Simulation summary

* Ni3Sn5Sb (space group P2/m): r²SCAN E_form -0.09 eV per atom